Pr2ThS5 (space group Pnma) was studied in r2SCAN (remark: without LO-TO splitting), where its highest optical phonon frequency at Γ equals 335 cm^-1.